Computed values

According to Boltzmann equation in r2SCAN, La2MgGeO6 (R-3) (temperature: 300) has a mean lattice thermal conductivity in r2SCAN at 300 K of 3.1 W/(m K), a lattice thermal conductivity in its worst direction at 300 K by the Boltzmann equation in r2SCAN of 2.70 W/(m K), a ratio of the best direction's lattice thermal conductivity to the worst's at 300 K by the Boltzmann equation in r2SCAN of 1.39, a mean width of the phonons, as a share of their frequency, at 300 K by the Boltzmann equation in r2SCAN of 2.87 % and a share of the lattice thermal conductivity that is tunnelling between modes at 300 K by the Boltzmann equation in r2SCAN of 12.53 %.

According to Boltzmann equation in r2SCAN, Ga5Al3O12 (Cm) (temperature: 300) has a mean lattice thermal conductivity in r2SCAN at 300 K of 18.6 W/(m K), a lattice thermal conductivity in its worst direction at 300 K by the Boltzmann equation in r2SCAN of 13.15 W/(m K), a ratio of the best direction's lattice thermal conductivity to the worst's at 300 K by the Boltzmann equation in r2SCAN of 2.08, a mean width of the phonons, as a share of their frequency, at 300 K by the Boltzmann equation in r2SCAN of 1.01 % and a share of the lattice thermal conductivity that is tunnelling between modes at 300 K by the Boltzmann equation in r2SCAN of 2.30 %.

At the Boltzmann equation in r2SCAN level, MgZn3O4 (Pm-3m) (temperature: 300) shows a mean lattice thermal conductivity in r2SCAN at 300 K of 13.0 W/(m K), a lattice thermal conductivity in its worst direction at 300 K by the Boltzmann equation in r2SCAN of 13.03 W/(m K), a ratio of the best direction's lattice thermal conductivity to the worst's at 300 K by the Boltzmann equation in r2SCAN of 1.00, a mean width of the phonons, as a share of their frequency, at 300 K by the Boltzmann equation in r2SCAN of 4.10 % and a share of the lattice thermal conductivity that is tunnelling between modes at 300 K by the Boltzmann equation in r2SCAN of 5.00 %.

According to Boltzmann equation in r2SCAN, magnesium orthostannate (Cmmm) (temperature: 300) has a mean lattice thermal conductivity in r2SCAN at 300 K of 6.8 W/(m K), a lattice thermal conductivity in its worst direction at 300 K by the Boltzmann equation in r2SCAN of 4.37 W/(m K), a ratio of the best direction's lattice thermal conductivity to the worst's at 300 K by the Boltzmann equation in r2SCAN of 2.53, a mean width of the phonons, as a share of their frequency, at 300 K by the Boltzmann equation in r2SCAN of 4.20 % and a share of the lattice thermal conductivity that is tunnelling between modes at 300 K by the Boltzmann equation in r2SCAN of 6.00 %.

At the Boltzmann equation in r2SCAN level, HfSnO4 (P-42_1m) (temperature: 300) shows a mean lattice thermal conductivity in r2SCAN at 300 K of 21.0 W/(m K), a lattice thermal conductivity in its worst direction at 300 K by the Boltzmann equation in r2SCAN of 18.75 W/(m K), a ratio of the best direction's lattice thermal conductivity to the worst's at 300 K by the Boltzmann equation in r2SCAN of 1.36, a mean width of the phonons, as a share of their frequency, at 300 K by the Boltzmann equation in r2SCAN of 1.15 % and a share of the lattice thermal conductivity that is tunnelling between modes at 300 K by the Boltzmann equation in r2SCAN of 1.36 %.

At the Boltzmann equation in r2SCAN level, ZnGa2TiN4 (I-42m) (temperature: 300) shows a mean lattice thermal conductivity in r2SCAN at 300 K of 60.0 W/(m K), a lattice thermal conductivity in its worst direction at 300 K by the Boltzmann equation in r2SCAN of 59.26 W/(m K), a ratio of the best direction's lattice thermal conductivity to the worst's at 300 K by the Boltzmann equation in r2SCAN of 1.02, a mean width of the phonons, as a share of their frequency, at 300 K by the Boltzmann equation in r2SCAN of 0.56 % and a share of the lattice thermal conductivity that is tunnelling between modes at 300 K by the Boltzmann equation in r2SCAN of 0.27 %.

According to Boltzmann equation in r2SCAN, LiZnInP2 (P-4m2) (temperature: 300) has a mean lattice thermal conductivity in r2SCAN at 300 K of 15.3 W/(m K), a lattice thermal conductivity in its worst direction at 300 K by the Boltzmann equation in r2SCAN of 14.12 W/(m K), a ratio of the best direction's lattice thermal conductivity to the worst's at 300 K by the Boltzmann equation in r2SCAN of 1.13, a mean width of the phonons, as a share of their frequency, at 300 K by the Boltzmann equation in r2SCAN of 1.75 % and a share of the lattice thermal conductivity that is tunnelling between modes at 300 K by the Boltzmann equation in r2SCAN of 0.59 %.

According to Boltzmann equation in r2SCAN, Os2GeSi2 (Pbcn) (temperature: 300) has a mean lattice thermal conductivity in r2SCAN at 300 K of 5.92 W/(m K), a mean width of the phonons, as a share of their frequency, in r2SCAN at 300 K of 1.2 % and a share of the lattice thermal conductivity that is tunnelling between modes at 300 K by the Boltzmann equation in r2SCAN of 6.00 %.

At the Boltzmann equation in r2SCAN level, alpha-NiS (P63/mmc) (temperature: 300) (remark: without scattering by spins) shows a mean lattice thermal conductivity in r2SCAN at 300 K of 6.1 W/(m K), a lattice thermal conductivity in its worst direction at 300 K by the Boltzmann equation in r2SCAN of 6.06 W/(m K) and a ratio of the best direction's lattice thermal conductivity to the worst's at 300 K by the Boltzmann equation in r2SCAN of 1.02.

According to Boltzmann equation in r2SCAN, CsSr2I5 (Cmcm) (temperature: 300) has a mean lattice thermal conductivity in r2SCAN at 300 K of 0.34 W/(m K), a lattice thermal conductivity in its worst direction at 300 K by the Boltzmann equation in r2SCAN of 0.18 W/(m K), a ratio of the best direction's lattice thermal conductivity to the worst's at 300 K by the Boltzmann equation in r2SCAN of 3.00, a mean width of the phonons, as a share of their frequency, at 300 K by the Boltzmann equation in r2SCAN of 4.84 % and a share of the lattice thermal conductivity that is tunnelling between modes at 300 K by the Boltzmann equation in r2SCAN of 24.91 %.

At the Boltzmann equation in r2SCAN level, boron phosphide (P6_3mc) (temperature: 300) shows a mean lattice thermal conductivity in r2SCAN at 300 K of 344.5 W/(m K), a lattice thermal conductivity in its worst direction at 300 K by the Boltzmann equation in r2SCAN of 253.51 W/(m K), a ratio of the best direction's lattice thermal conductivity to the worst's at 300 K by the Boltzmann equation in r2SCAN of 1.54, a mean width of the phonons, as a share of their frequency, at 300 K by the Boltzmann equation in r2SCAN of 0.15 % and a share of the lattice thermal conductivity that is tunnelling between modes at 300 K by the Boltzmann equation in r2SCAN of 0.09 %. Measurements on BP (zincblende, F-43m) find a thermal conductivity of 4.6 W/(cm K), or 460 W/(m K).

According to Boltzmann equation in r2SCAN, HgCd3GeTe6 (Cc) (temperature: 300) has a mean lattice thermal conductivity in r2SCAN at 300 K of 0.42 W/(m K), a lattice thermal conductivity in its worst direction at 300 K by the Boltzmann equation in r2SCAN of 0.40 W/(m K), a ratio of the best direction's lattice thermal conductivity to the worst's at 300 K by the Boltzmann equation in r2SCAN of 1.10, a mean width of the phonons, as a share of their frequency, at 300 K by the Boltzmann equation in r2SCAN of 4.74 % and a share of the lattice thermal conductivity that is tunnelling between modes at 300 K by the Boltzmann equation in r2SCAN of 25.55 %.

According to Boltzmann equation in r2SCAN, chalcopyrite BeSnP2 (temperature: 300) has a mean lattice thermal conductivity in r2SCAN at 300 K of 35.7 W/(m K), a lattice thermal conductivity in its worst direction at 300 K by the Boltzmann equation in r2SCAN of 33.18 W/(m K), a ratio of the best direction's lattice thermal conductivity to the worst's at 300 K by the Boltzmann equation in r2SCAN of 1.11, a mean width of the phonons, as a share of their frequency, at 300 K by the Boltzmann equation in r2SCAN of 0.28 % and a share of the lattice thermal conductivity that is tunnelling between modes at 300 K by the Boltzmann equation in r2SCAN of 0.39 %.

At the Boltzmann equation in r2SCAN level, orthorhombic ZnGeN2 (Pna21) (temperature: 300) shows a mean lattice thermal conductivity in r2SCAN at 300 K of 65.2 W/(m K), a lattice thermal conductivity in its worst direction at 300 K by the Boltzmann equation in r2SCAN of 62.58 W/(m K), a ratio of the best direction's lattice thermal conductivity to the worst's at 300 K by the Boltzmann equation in r2SCAN of 1.10, a mean width of the phonons, as a share of their frequency, at 300 K by the Boltzmann equation in r2SCAN of 0.70 % and a share of the lattice thermal conductivity that is tunnelling between modes at 300 K by the Boltzmann equation in r2SCAN of 0.00 %.

According to Boltzmann equation in r2SCAN, ZnHfN2 (P3m1) (temperature: 300) has a mean lattice thermal conductivity in r2SCAN at 300 K of 8.6 W/(m K), a lattice thermal conductivity in its worst direction at 300 K by the Boltzmann equation in r2SCAN of 7.71 W/(m K), a ratio of the best direction's lattice thermal conductivity to the worst's at 300 K by the Boltzmann equation in r2SCAN of 1.18, a mean width of the phonons, as a share of their frequency, at 300 K by the Boltzmann equation in r2SCAN of 3.32 % and a share of the lattice thermal conductivity that is tunnelling between modes at 300 K by the Boltzmann equation in r2SCAN of 2.42 %.

According to Boltzmann equation in r2SCAN, Mg2ScNbO6 (R3) (temperature: 300) has a mean lattice thermal conductivity in r2SCAN at 300 K of 8.9 W/(m K), a lattice thermal conductivity in its worst direction at 300 K by the Boltzmann equation in r2SCAN of 8.78 W/(m K), a ratio of the best direction's lattice thermal conductivity to the worst's at 300 K by the Boltzmann equation in r2SCAN of 1.03, a mean width of the phonons, as a share of their frequency, at 300 K by the Boltzmann equation in r2SCAN of 1.60 % and a share of the lattice thermal conductivity that is tunnelling between modes at 300 K by the Boltzmann equation in r2SCAN of 4.00 %.

At the Boltzmann equation in r2SCAN level, BaHf(BO3)2 (R-3) (temperature: 300) shows a mean lattice thermal conductivity in r2SCAN at 300 K of 2.25 W/(m K), a lattice thermal conductivity in its worst direction at 300 K by the Boltzmann equation in r2SCAN of 1.31 W/(m K), a ratio of the best direction's lattice thermal conductivity to the worst's at 300 K by the Boltzmann equation in r2SCAN of 2.08, a mean width of the phonons, as a share of their frequency, at 300 K by the Boltzmann equation in r2SCAN of 4.54 % and a share of the lattice thermal conductivity that is tunnelling between modes at 300 K by the Boltzmann equation in r2SCAN of 14.22 %.

At the Boltzmann equation in r2SCAN level, LaAuSn (F-43m) (temperature: 300) shows a mean lattice thermal conductivity in r2SCAN at 300 K of 2.41 W/(m K), a lattice thermal conductivity in its worst direction at 300 K by the Boltzmann equation in r2SCAN of 2.41 W/(m K), a ratio of the best direction's lattice thermal conductivity to the worst's at 300 K by the Boltzmann equation in r2SCAN of 1.00, a mean width of the phonons, as a share of their frequency, at 300 K by the Boltzmann equation in r2SCAN of 2.40 % and a share of the lattice thermal conductivity that is tunnelling between modes at 300 K by the Boltzmann equation in r2SCAN of 2.00 %.

According to Boltzmann equation in r2SCAN, CuBe6AlSe8 (P-42m) (temperature: 300) has a mean lattice thermal conductivity in r2SCAN at 300 K of 20.1 W/(m K), a lattice thermal conductivity in its worst direction at 300 K by the Boltzmann equation in r2SCAN of 17.12 W/(m K), a ratio of the best direction's lattice thermal conductivity to the worst's at 300 K by the Boltzmann equation in r2SCAN of 1.26, a mean width of the phonons, as a share of their frequency, at 300 K by the Boltzmann equation in r2SCAN of 0.52 % and a share of the lattice thermal conductivity that is tunnelling between modes at 300 K by the Boltzmann equation in r2SCAN of 1.06 %.

At the Boltzmann equation in r2SCAN level, ZnBe15O16 (P3m1) (temperature: 300) shows a mean lattice thermal conductivity in r2SCAN at 300 K of 135.2 W/(m K), a mean width of the phonons, as a share of their frequency, at 300 K by the Boltzmann equation in r2SCAN of 0.26 % and a share of the lattice thermal conductivity that is tunnelling between modes at 300 K by the Boltzmann equation in r2SCAN of 0.43 %.

According to Boltzmann equation in r2SCAN, zinc-blende MgSe (F-43m) (temperature: 300) has a mean lattice thermal conductivity in r2SCAN at 300 K of 26.8 W/(m K), a lattice thermal conductivity in its worst direction at 300 K by the Boltzmann equation in r2SCAN of 26.85 W/(m K), a ratio of the best direction's lattice thermal conductivity to the worst's at 300 K by the Boltzmann equation in r2SCAN of 1.00, a mean width of the phonons, as a share of their frequency, at 300 K by the Boltzmann equation in r2SCAN of 0.75 % and a share of the lattice thermal conductivity that is tunnelling between modes at 300 K by the Boltzmann equation in r2SCAN of 0.65 %.

At the Boltzmann equation in r2SCAN level, TiGe3O8 (Cmmm) (temperature: 300) shows a mean lattice thermal conductivity in r2SCAN at 300 K of 23.6 W/(m K), a lattice thermal conductivity in its worst direction at 300 K by the Boltzmann equation in r2SCAN of 20.68 W/(m K), a ratio of the best direction's lattice thermal conductivity to the worst's at 300 K by the Boltzmann equation in r2SCAN of 1.42, a mean width of the phonons, as a share of their frequency, at 300 K by the Boltzmann equation in r2SCAN of 1.42 % and a share of the lattice thermal conductivity that is tunnelling between modes at 300 K by the Boltzmann equation in r2SCAN of 2.67 %.

At the Boltzmann equation in r2SCAN level, BeB2C2 (Pmmn) (temperature: 300) shows a mean lattice thermal conductivity in r2SCAN at 300 K of 121.8 W/(m K), a lattice thermal conductivity in its worst direction at 300 K by the Boltzmann equation in r2SCAN of 41.57 W/(m K), a ratio of the best direction's lattice thermal conductivity to the worst's at 300 K by the Boltzmann equation in r2SCAN of 3.91, a mean width of the phonons, as a share of their frequency, at 300 K by the Boltzmann equation in r2SCAN of 0.43 % and a share of the lattice thermal conductivity that is tunnelling between modes at 300 K by the Boltzmann equation in r2SCAN of 0.50 %.

According to Boltzmann equation in r2SCAN, BeH2 (I-42d) (temperature: 300) has a mean lattice thermal conductivity in r2SCAN at 300 K of 22.6 W/(m K), a lattice thermal conductivity in its worst direction at 300 K by the Boltzmann equation in r2SCAN of 20.89 W/(m K), a ratio of the best direction's lattice thermal conductivity to the worst's at 300 K by the Boltzmann equation in r2SCAN of 1.13, a mean width of the phonons, as a share of their frequency, at 300 K by the Boltzmann equation in r2SCAN of 3.13 % and a share of the lattice thermal conductivity that is tunnelling between modes at 300 K by the Boltzmann equation in r2SCAN of 1.88 %.

According to Boltzmann equation in r2SCAN, InRhTeO6 (P4_2nm) (temperature: 300) has a mean lattice thermal conductivity in r2SCAN at 300 K of 15.7 W/(m K), a lattice thermal conductivity in its worst direction at 300 K by the Boltzmann equation in r2SCAN of 14.43 W/(m K), a ratio of the best direction's lattice thermal conductivity to the worst's at 300 K by the Boltzmann equation in r2SCAN of 1.27, a mean width of the phonons, as a share of their frequency, at 300 K by the Boltzmann equation in r2SCAN of 0.88 % and a share of the lattice thermal conductivity that is tunnelling between modes at 300 K by the Boltzmann equation in r2SCAN of 2.44 %.

At the Boltzmann equation in r2SCAN level, chalcopyrite ZnGeP2 (I-42d) (temperature: 300) shows a mean lattice thermal conductivity in r2SCAN at 300 K of 41.4 W/(m K), a lattice thermal conductivity in its worst direction at 300 K by the Boltzmann equation in r2SCAN of 41.38 W/(m K), a ratio of the best direction's lattice thermal conductivity to the worst's at 300 K by the Boltzmann equation in r2SCAN of 1.00, a mean width of the phonons, as a share of their frequency, at 300 K by the Boltzmann equation in r2SCAN of 0.72 % and a share of the lattice thermal conductivity that is tunnelling between modes at 300 K by the Boltzmann equation in r2SCAN of 0.51 %. As measured, it has a thermal conductivity of 0.35 W/(cm K) (chalcopyrite, single crystal).

According to Boltzmann equation in r2SCAN, PbTiTeO6 (Pna2_1) (temperature: 300) has a mean lattice thermal conductivity in r2SCAN at 300 K of 2.59 W/(m K), a lattice thermal conductivity in its worst direction at 300 K by the Boltzmann equation in r2SCAN of 1.97 W/(m K), a ratio of the best direction's lattice thermal conductivity to the worst's at 300 K by the Boltzmann equation in r2SCAN of 1.89, a mean width of the phonons, as a share of their frequency, in r2SCAN at 300 K of 2.5 % and a share of the lattice thermal conductivity that is tunnelling between modes at 300 K by the Boltzmann equation in r2SCAN of 23.01 %.

According to Boltzmann equation in r2SCAN, Be4B6O13 (I-43m) (temperature: 300) has a mean lattice thermal conductivity in r2SCAN at 300 K of 12.3 W/(m K), a lattice thermal conductivity in its worst direction at 300 K by the Boltzmann equation in r2SCAN of 12.27 W/(m K), a ratio of the best direction's lattice thermal conductivity to the worst's at 300 K by the Boltzmann equation in r2SCAN of 1.00, a mean width of the phonons, as a share of their frequency, at 300 K by the Boltzmann equation in r2SCAN of 1.43 % and a share of the lattice thermal conductivity that is tunnelling between modes at 300 K by the Boltzmann equation in r2SCAN of 7.20 %.

At the Boltzmann equation in r2SCAN level, cesium aluminate (Cmce) (temperature: 300) shows a mean lattice thermal conductivity in r2SCAN at 300 K of 3.59 W/(m K), a lattice thermal conductivity in its worst direction at 300 K by the Boltzmann equation in r2SCAN of 0.84 W/(m K), a ratio of the best direction's lattice thermal conductivity to the worst's at 300 K by the Boltzmann equation in r2SCAN of 6.36, a mean width of the phonons, as a share of their frequency, at 300 K by the Boltzmann equation in r2SCAN of 2.15 % and a share of the lattice thermal conductivity that is tunnelling between modes at 300 K by the Boltzmann equation in r2SCAN of 6.75 %.

According to Boltzmann equation in r2SCAN, chalcopyrite BeGeAs2 (temperature: 300) has a mean lattice thermal conductivity in r2SCAN at 300 K of 45.2 W/(m K), a lattice thermal conductivity in its worst direction at 300 K by the Boltzmann equation in r2SCAN of 43.86 W/(m K), a ratio of the best direction's lattice thermal conductivity to the worst's at 300 K by the Boltzmann equation in r2SCAN of 1.05, a mean width of the phonons, as a share of their frequency, at 300 K by the Boltzmann equation in r2SCAN of 0.20 % and a share of the lattice thermal conductivity that is tunnelling between modes at 300 K by the Boltzmann equation in r2SCAN of 0.00 %.

At the Boltzmann equation in r2SCAN level, cesium metatitanate (Cmce) (temperature: 300) shows a mean lattice thermal conductivity in r2SCAN at 300 K of 0.98 W/(m K), a lattice thermal conductivity in its worst direction at 300 K by the Boltzmann equation in r2SCAN of 0.61 W/(m K), a ratio of the best direction's lattice thermal conductivity to the worst's at 300 K by the Boltzmann equation in r2SCAN of 2.68, a mean width of the phonons, as a share of their frequency, at 300 K by the Boltzmann equation in r2SCAN of 5.00 % and a share of the lattice thermal conductivity that is tunnelling between modes at 300 K by the Boltzmann equation in r2SCAN of 19.12 %.

According to Boltzmann equation in r2SCAN, K3Li2AlGe2S8 (P1) (temperature: 300) has a mean lattice thermal conductivity in r2SCAN at 300 K of 0.50 W/(m K), a lattice thermal conductivity in its worst direction at 300 K by the Boltzmann equation in r2SCAN of 0.31 W/(m K), a ratio of the best direction's lattice thermal conductivity to the worst's at 300 K by the Boltzmann equation in r2SCAN of 2.44, a mean width of the phonons, as a share of their frequency, at 300 K by the Boltzmann equation in r2SCAN of 6.80 % and a share of the lattice thermal conductivity that is tunnelling between modes at 300 K by the Boltzmann equation in r2SCAN of 46.12 %.